Formula  System  Method  Remark  Result
amorphous oxide of In and Zn in the atomic ratio 5:1  In atom (with a share of the trapped electrons; neighbours O at 2.09, 2.12, 2.18 and 2.25 Å; nearest metal In at 2.94 Å; 1.93 Å from the defect) at an O vacancy with one H 2.8 Å away (charge -1; as H on metal; the missing O was bonded to 3 In; the metals nearest to the vacant site are In at 1.5 Å, In at 1.9 Å, In at 2.3 Å, In at 2.8 Å and In at 3.4 Å)  LAK ΔSCF on r2SCAN geometries  not checked against measurements; a learned potential made the glass; metals trap two of the electrons, and in HSE06 such forms are almost never as stable as charge +1; without the cell's charged background, about 0.2 eV higher per unit of positive charge  ΔBE(In 3d) relative to the In mean in the defect-free film -0.26 eV
interstitial chlorine in amorphous indium gallium oxide (In:Ga = 1:5)  at a site where it rests at charge -1 as a chloride ion, with Cl bonded to In at 2.57 Å, In at 2.94 Å, Fermi level at the conduction band minimum, against ½Cl2  HSE06 (relaxed in HSE06)  a learned potential made the glass; not checked against measurements; one site in one model; includes a lasting rearrangement of the glass  formation energy at charge -1 -1.13 eV
amorphous In-Ga oxide (In:Ga = 3:1)  O atom (bonded to 3 In and 1 Ga; 3.64 Å from the defect) at an O vacancy (charge +2; the missing O was bonded to 3 In; nearest metals In at 2.2 Å, In at 2.3 Å, In at 2.4 Å, Ga at 3.6 Å and Ga at 3.8 Å)  r²SCAN  not checked against measurements; a learned potential made the glass; includes a lasting rearrangement of the glass; without the cell's charged background, about 0.2 eV higher per unit of positive charge; with the core hole its sign may differ  O 1s XPS binding energy shift (initial-state approximation) referenced to the mean of all O sites in the defect-free film 0.16 eV; O 1s BE shift (initial state only, same atom, defective minus pristine) -0.06 eV
SnO2 with an amorphous structure  one Ne atom, at one cell's bottleneck, in a ring of 4 Sn and 4 O atoms, centred 1.66 Å from the nearest atom of the undisturbed glass, closest contact Ne to O 2.08 Å  transition-state theory on r2SCAN+rVV10  not checked against measurements; a learned potential made the glass; bonds of the glass change; uncertain by an order of magnitude or more; a real film may be far more permeable  log_10 of the 25 °C dilute-gas permeability through that cell, expressed in mol s⁻¹ m⁻¹ Pa⁻¹ -60.5; log_10 of the 200 °C dilute-gas permeability through that cell, expressed in mol s⁻¹ m⁻¹ Pa⁻¹ -43.4; log_10 of the 400 °C dilute-gas permeability through that cell, expressed in mol s⁻¹ m⁻¹ Pa⁻¹ -34.7